{"formula": "low-density amorphous structure of InGaZnO4 at 5.24 grams per cubic centimetre", "case": "O atom (bonded to 3 Ga and 1 Zn; to 2 Ga and 1 Zn without the defect; 2.73 Å from the defect) at an O vacancy holding two H (charge 0; as two H on metals; the missing O was bonded to 2 In and 2 Zn; nearest metals In at 1.9 Å, In at 2.2 Å, Zn at 2.3 Å, Zn at 2.3 Å and Ga at 3.4 Å)", "xc": "r²SCAN", "remark": "not checked against measurements; a learned potential made the glass; with the core hole its sign may differ", "initial-state O 1s core-level binding energy shift relative to the O average in the defect-free film [eV]": 0.31, "initial-state O 1s core-level shift (CLS) from the same atom's binding energy in the pristine structure [eV]": 0.20}